Calculated properties

* C<sub>3</sub>Ti<sub>2</sub>W [Cm], in the WMo<sub>2</sub>C<sub>3</sub> lattice: PBEsol (remark: doubtful) resistivity at 300 K 156.3 μΩ cm